Task: estimate the r2SCAN+rVV10 result for a heterostructure of monolayer HfS2 on polar monolayer CuGaP2Se6 ((√3×√3)R30° on (1×1) supercells, strain on the polar layer, polarization reversed from away from HfS2 to toward HfS2) (remark: not checked against measurements).
Answer: ΔE per unit area -1.03 meV/Å², Δ[φ(vacuum above) − φ(vacuum below)] 0.684 V, change in valence band offset (HfS2 VBM minus polar-layer VBM) -0.302 eV, ΔCBO (HfS2 CBM − polar-layer CBM) -0.339 eV and shift in mean atomic-site electrostatic potential of HfS2 with respect to that of the polar layer 0.326 V

Q: What does G0W0@ωB97X-D3(BJ)//ωB97X-D3(BJ) give for gaseous Ru(EtCp)(CO)2 (name: dicarbonyl(ethylcyclopentadienyl)ruthenium) (remark: not checked against measurements)?
A: The electron binding energy of occupied level 31, numbered downward from the highest with degenerate levels taken together is 33.9 eV.

Task: estimate the rev-vdW-DF2//r2SCAN+rVV10 result for the reaction Ga(HCOO)3* → Ga(HCOO)3(g) at the added Ga atom (originally bonded to 6 F) on GaF3(01-12) with a single GaF3 unit added (2.01 nm² surface cell) (remark: not checked against measurements; a state is an ion pair, not a neutral adsorbed molecule; a state may be metastable).
Answer: energy to desorb the etch product 2.82 eV

Task: estimate the RPBE result for boron interstitial at an edge dislocation with Burgers vector b = 1/2⟨110⟩ in cubic Ni (#225) (b = 1/2⟨110⟩, line direction ⟨112⟩, slip plane (111), defect spacing of 8.7 Å along the line) (remark: the same calculation in r2SCAN missed its lab check).
Answer: segregation energy to the dislocation, sign chosen so that positive means attraction 0.58 eV

Q: What does DFT (r2SCAN) give for an O atom (bonded to 2 In and 2 Zn; 3.98 Å from the defect) at interstitial H (charge +1; as a hydroxyl; nearest metals Zn at 2.4 Å, Zn at 2.5 Å, Zn at 2.5 Å, In at 2.8 Å and Zn at 2.9 Å) in amorphous oxide of In and Zn in the atomic ratio 2:1 (remark: such values missed their lab check; a learned potential made the glass)?
A: The oxygen-17 quadrupolar coupling C_Q is 2.15 MHz and the η_Q is 0.46.

Task: estimate the HSE06 on r2SCAN+rVV10 geometries result for ZnO, layered hexagonal, buckling suppressed by constraint, cation-site dopants Na (8.33%) and Sc (8.33%) (fully relaxed, single Zn40Na4Sc4O48 SQS) (remark: this method missed its lab check).
Answer: computed VBM–CBM gap (counting any defect levels) 2.73 eV

Q: What does transition-state theory on HSE06-D3(BJ)//r2SCAN+rVV10 give for the etch step (*Ge)(*Si)GeF2 + HF(g) → (*Si)GeF3 + *GeH (HF breaking the Ge-Ge back bond; once the site has reacted with 1 HF) on Si0.5Ge0.5(100)-(2×1), with one H on each dimer atom (at the Ge that starts bonded to F at 1.75, F at 1.77, Si at 2.39 and Ge at 2.43 Å, whose 2.43 Å bond breaks, 1.22 nm² cell) (remark: r2SCAN+rVV10 missed its lab check on barriers; one random arrangement of the alloy)?
A: The log₁₀ of the barrier-crossing rate (s⁻¹ per free site) from the gas phase at 25 °C and 1 Torr is -24.6, the log₁₀ of the barrier-crossing rate (s⁻¹ per free site) from the gas phase at 250 °C and 1 Torr is -12.8, the log₁₀ of the barrier-crossing rate (s⁻¹ per free site) from the gas phase at 600 °C and 1 Torr is -6.4, the log10 of the rate constant in s⁻¹ for passage from the adsorbed state through the TS at 25 °C is -20.9, the log10 of the rate constant in s⁻¹ for passage from the adsorbed state through the TS at 250 °C is -6.6 and the log10 of the rate constant in s⁻¹ for passage from the adsorbed state through the TS at 600 °C is 1.0.

Q: What does HSE06 on r2SCAN geometries give for an In atom (bonded to 5 O at 2.08 to 2.13 Å) in amorphous oxide of In and Ga in the atomic ratio 1:5 (defect-free, melt-quenched sample 7) (remark: such values missed their lab check, which had only other elements; a learned potential made the glass)?
A: The indium-115 quadrupolar coupling C_Q is 169 MHz.

Q: What does DFT (r2SCAN) give for an O atom (bonded to 1 In and 2 Ga; 1.78 Å from the defect) at interstitial H (charge -1; as a hydroxyl; nearest metals Ga at 2.6 Å, Ga at 2.7 Å, In at 2.7 Å, In at 2.8 Å and In at 3.2 Å) in amorphous InGaZnO_x (In/Ga/Zn molar ratio 3/1/1) (remark: not checked against measurements; a learned potential made the glass; metals trap two of the electrons, and in HSE06 such forms are almost never as stable as charge +1; without the cell's charged background, about 0.2 eV higher per unit of positive charge; with the core hole its sign may differ)?
A: The O 1s BE shift (initial state only) vs. mean O BE of the defect-free film is -0.12 eV and the initial-state O 1s core-level binding energy shift relative to the same atom in the defect-free structure is 0.22 eV.

Q: What does DD-PBE0 on HSE06 geometries give for the Al-Al pair (Al_Si–Al_Si) in sinoite (Si2N2O) (charge -1, spin 1/2, about C1 symmetry, nucleus: O with 1 Si at 1.59 Å and 1 Al at 1.70 Å, 2.81 Å from the atom with the most spin)?
A: The ¹⁷O isotropic hyperfine coupling constant is -10.6 MHz, the anisotropic part b of the ¹⁷O hyperfine interaction (A∥ = a_iso + 2b) is -2.42 MHz, the C_Q(¹⁷O) is -3.45 MHz and the spin-up minus spin-down electron count in the atom's Voronoi cell is 0.013 electrons.

Task: estimate the DFT (r2SCAN) result for the Be-H pair (Be_B–H_i) in cubic BN (#216) (charge 0, Cs symmetry, atom: the defect's Be, with 1 H and 3 N as neighbours).
Answer: highest single-atom vibrational wavenumber with all other atoms frozen 1008 1/cm, ν̃_E (intermediate-stiffness axis, all other atoms fixed) 936 1/cm and Einstein wavenumber along the softest principal axis (all other atoms fixed) 547 1/cm

Task: estimate the r2SCAN ΔSCF on HSE06 geometries result for a Ge atom (bonded to 1 O at 1.84 Å and 3 Ge at 2.49 to 2.55 Å; 0.0 Å from the defect's centre; 0.3 Å into the Ge from the interface) at a Ge dangling bond (backed by three Ge) (charge +1; 0.3 Å into the Ge from the interface) in a stack of Al2O3-covered Ge(001) (remark: atoms' shifts narrowly missed their lab check; one small model of the interface; includes a wider rearrangement of the stack; a final state kept from drawing electrons into an empty level).
Answer: Ge 2p binding energy shift with respect to the average in the interior of defect-free germanium 0.73 eV

Task: estimate the PBEsol on HSE06 geometries result for the Li-Si pair (Li_Ga–Si_Ga) in α-GaN (charge 0, spin 1/2, about Cs symmetry, nucleus: Ga with 4 N at 1.93 to 1.95 Å, 1.94 Å from the atom with the most spin) (remark: the isotropic part lacks core polarization).
Answer: isotropic hf interaction constant a of ⁶⁹Ga -67.7 MHz and anisotropic part (A∥ − a_iso)/2 of the ⁶⁹Ga hyperfine interaction -1.73 MHz

Task: estimate the one-shot HSE06 on r2SCAN+rVV10 orbitals and geometries result for a self-standing TiO2(111) film of 4 cationic layers derived from the bulk brookite structure (indexed with a = 9.2 Å, b = 5.4 Å, c = 5.1 Å, coverage of 4 HF per 74 Å² on each surface) (remark: not checked against measurements; these methods wrongly put other TiO2 phases below rutile).
Answer: relative energy (bulk P42/mnm rutile plus free HF at 0 K taken as zero) -148.1 meV per cation and ΔE_bulk of the parent crystal vs. rutile (P42/mnm) -42.7 meV per cation

Task: estimate the PBEsol on rescaled r2SCAN geometries result for an unsupported Ø 0.56 nm nanowire with [100] axial orientation, made of cubic Mo3Al (#223) (periodic Al2Mo6 cell of 8 atoms, current parallel to the wire, at 300 K) (remark: not checked against measurements).
Answer: ballistic conductance at -0.2 eV relative to the Fermi level 4.95 G₀, ballistic conductance at -0.1 eV relative to the Fermi level 5.54 G₀, ballistic conductance at +0.1 eV relative to the Fermi level 4.25 G₀ and ballistic conductance at +0.2 eV relative to the Fermi level 5.54 G₀

Task: estimate the hybrid DFT (HSE06) result for O-site N in rutile GeO2 (total spin moment of 0 μB in the +3 charge state and 1 μB in the +2 charge state) (remark: it has rearranged away from the named sites; one charge is never the lowest (negative U); the same atoms are lower as another defect; a lower electronic state was found; one vibration describes it poorly; such barriers missed their lab check, and real ones can be far lower).
Answer: hole capture barrier E_b (classical, CCD, initial charge state q = +2) 0.67 eV

Q: What does r2SCAN+rVV10//rev-vdW-DF2 give for the reaction Ir(CH2CHCH2)2* → Ir(CH2CHCH2)* + CH2CHCH2* on Ir(100) (remark: this method puts whole depositions too far uphill)?
A: The energy of reaction with all species adsorbed separately is -0.26 eV.

Task: estimate the DFT (r2SCAN) result for polar orthorhombic (Pca21) HfO2 with Mg on 3.12% of the cation sites and Nb on 6.25% of the cation sites (stress-free, one quasi-random Hf29Nb2MgO64 cell) (remark: not checked against measurements).
Answer: mean high-frequency relative permittivity 4.79

Task: estimate the DFT (r2SCAN) result for a Ga atom (bonded to 4 O; 3.48 Å from the defect) at an O vacancy (charge 0; the missing O was bonded to 1 In and 2 Ga; nearest metals Ga at 1.8 Å, In at 1.8 Å, Ga at 2.6 Å, Ga at 3.3 Å and Ga at 3.3 Å) in amorphous In-Ga-Zn oxide (In:Ga:Zn = 1:4:1) (remark: not checked against measurements; a learned potential made the glass; with the core hole its sign may differ).
Answer: Ga 1s BE shift (initial state only) vs. mean Ga BE of the defect-free film -0.50 eV and initial-state Ga 1s core-level binding energy shift relative to the same atom in the defect-free structure 0.02 eV

Q: What does r2SCAN+rVV10 give for NH2-adsorbed slab of hydroxylated tetragonal SrTiO3(001), SrO-ended, with 3.3/nm² OH bridging pairs of Sr and 3.3/nm² lattice OH (molecularly adsorbed at 0.83 per nm²) (remark: not checked against measurements; the real surface's reconstruction is left out; the surface is metastable, as it has a lower form)?
A: The binding energy to the surface (negative if bound) is -0.73 eV.

Q: What does BEEF-vdW on rev-vdW-DF2 geometries give for an ordered monolayer of the alcohol C18H38O (R-OH → RO* + ½ H2, R = octadecyl) on adsorbate-free Al(111) surface (grafting density 3.63 molecules/nm², 1 per simulation cell) (remark: this kind of calculation missed its lab check; such changes were mostly too negative; a thicker slab binds a little more weakly)?
A: The Φ_coated − Φ_uncoated is -1.41 eV.

Task: estimate the DFT (r2SCAN) result for a free-standing 0.75 nm thick (101) film of CuAl2 (I4/mcm) (12 atomic layers, both faces Al-terminated and cut 0.34 Å above the next Cu layer, with 4.3 F atoms/nm² adsorbed in an ordered layer on the top face, 300 K, current along [1-1-1], by projection on atomic spheres).
Answer: ballistic conductance projected onto layer 6 from the top (Al), normalised to the total 6.4 %, ballistic conductance projected onto layer 7 from the top (Al), normalised to the total 4.7 %, ballistic conductance projected onto layer 8 from the top (Cu), normalised to the total 14.9 %, ballistic conductance projected onto layer 9 from the top (Al), normalised to the total 5.2 %, ballistic conductance projected onto layer 10 from the top (Al), normalised to the total 4.8 % and ballistic conductance projected onto layer 11 from the top (Cu), normalised to the total 14.3 %

Q: What does r2SCAN+rVV10 give for the etch step (*Si)2SiF2 + Cl2(g) → (*Si)SiClF2 + *SiCl (Cl2 breaking the Si-Si back bond; once the site has reacted with 1 F2) on (2×1)-reconstructed Si(100) surface with each dimer atom capped by a single F (1.18 nm² surface cell) (remark: its k-points omit Γ, so the gap may be too wide)?
A: The position of the slab's highest filled level prior to reaction, with the vacuum level set to zero is -6.76 eV and the lowest unoccupied orbital energy of the initial slab on the absolute vacuum scale is -5.31 eV.

Q: What does r2SCAN+rVV10 on r2SCAN geometries give for an interstitial Ir atom in organosilicate glass (SiCOH) with 25% CH2 bridges (q = +2, E_F = E_g/2 above the VBM, average of the lowest-energy sites of all cells) (remark: not checked against measurements; the glass is a bond-switching model; an electronic state is unsure)?
A: The dissolution energy relative to bulk Ir is 7.85 eV and the solution energy referenced to the isolated Ir atom is 0.28 eV.

Task: estimate the LAK on r2SCAN geometries result for an O atom (bonded to 4 In; 2.37 Å from the defect) at an O vacancy holding one H (charge +1; as H on metal; the missing O was bonded to 3 In and 1 Ga; nearest metals In at 2.5 Å, In at 2.5 Å, In at 2.7 Å, Ga at 2.7 Å and In at 3.0 Å) in amorphous oxide of In and Ga in the atomic ratio 1:1 (remark: such values missed their lab check; a learned potential made the glass; includes a lasting rearrangement of the glass).
Answer: oxygen-17 quadrupolar coupling C_Q -2.42 MHz

Q: What does DD-r2SCAN give for In-site Ru in bixbyite In2O3 (#206) (In site with 6 O ligands, mean bond length 2.18 Å, net spin moment 3 μB when the charge is +2 and 2 μB when it is +1)?
A: The charge-state transition level (2+/+) referenced to the VBM is 1.79 eV and the charge-state transition level (2+/+) under the CBM is 1.73 eV.

Task: estimate the hybrid DFT (HSE06) result for La on Zr's site in ZrO2 (P42/nmc) (remark: less sure for a partly filled d or f shell; the host's gap may be too narrow; not checked against measurements).
Answer: charge-state transition level (+/-) referenced to the VBM 1.48 eV and charge-state transition level (+/-) under the CBM 4.23 eV

Q: What does DFT (r2SCAN) give for an O atom (bonded to 3 Ga; 2.90 Å from the defect) at an O vacancy holding one H (charge -1; as H on metal; the missing O was bonded to 3 Ga; nearest metals Ga at 2.0 Å, Ga at 2.0 Å, Ga at 2.6 Å, Ga at 2.7 Å and Ga at 3.0 Å) in amorphous Ga2O3 (remark: such values missed their lab check; a learned potential made the glass; metals trap two of the electrons)?
A: The oxygen-17 quadrupolar coupling C_Q is 4.12 MHz and the η_Q is 0.54.

Q: What does RPBE at r2SCAN's lattice give for N on P's site next to a vacancy of In in zinc-blende InP (F-43m) (charge -3, C3v symmetry, local vibrational mode: the highest of 2, 2-fold degenerate)?
A: The harmonic vibrational frequency (64-site supercell, single k-point) is 545 1/cm.

Task: estimate the HSE06 on r2SCAN geometries result for an In atom (bonded to 5 O at 2.03 to 2.38 Å) in amorphous In-Ga-Zn oxide (In:Ga:Zn = 2:3:1) (defect-free, quenched sample 4) (remark: such values missed their lab check, which had only other elements; a learned potential made the glass).
Answer: indium-115 quadrupolar coupling C_Q -317 MHz

Q: What does r2SCAN with HSE06 band edges give for interstitial B in Zn2SnO4 (P4122) (with the pure elements as reservoirs) (remark: a lower state may be missing; not checked against measurements)?
A: The defect formation energy at mid-gap is -2.60 eV and the equilibrium charge state for a mid-gap Fermi level is 3 e.

Task: estimate the DFT (r2SCAN) result for the 12 non-hydroxyl O atoms (those within 4 Å of the defect) at interstitial H (charge +1; as a hydroxyl; nearest metals Ga at 2.7 Å, In at 2.7 Å, In at 2.8 Å, In at 2.9 Å and In at 3.0 Å) in amorphous InGaZnO_x (In/Ga/Zn molar ratio 4/1/1) (remark: not checked against measurements; a learned potential made the glass; includes a lasting rearrangement of the glass; without the cell's charged background, about 0.2 eV higher per unit of positive charge).
Answer: initial-state ⟨E_B(defect) − E_B(no defect)⟩ for the O 1s level of the same atoms 0.13 eV